r²SCAN predicts that an O atom (bonded to 3 Ga; to 3 Ga and 1 Zn without the defect; 3.72 Å from the defect) at interstitial H (charge -1; as H on metal; nearest metals Ga at 1.5 Å, Zn at 2.0 Å, Ga at 3.0 Å, Ga at 3.3 Å and Ga at 3.3 Å) in amorphous Ga-Zn oxide (Ga:Zn = 5:1) (remark: not checked against measurements; a learned potential made the glass; usually not the lowest form at this charge; includes a lasting rearrangement of the glass; without the cell's charged background, about 0.2 eV higher per unit of positive charge; with the core hole its sign may differ) has an initial-state O 1s binding energy relative to the average for oxygen in the defect-free film of -0.30 eV and an initial-state O 1s core-level binding energy shift relative to the same atom in the defect-free structure of -0.46 eV.
r²SCAN predicts that an O atom (bonded to 3 Ga; 2.45 Å from the defect) (the higher in shift of 2 such) at an O vacancy holding one H (charge -1; as H on metal; the missing O was bonded to 3 Ga; nearest metals Ga at 1.7 Å, Ga at 1.9 Å, Ga at 2.1 Å, Ga at 3.1 Å and Ga at 3.3 Å) in a-Ga$_2$O$_3$ (remark: not checked against measurements; a learned potential made the glass; metals trap two of the electrons; includes a lasting rearrangement of the glass; without the cell's charged background, about 0.2 eV higher per unit of positive charge; with the core hole its sign may differ) has an initial-state O 1s binding energy relative to the average for oxygen in the defect-free film of 0.34 eV and an initial-state O 1s core-level binding energy shift relative to the same atom in the defect-free structure of -0.11 eV.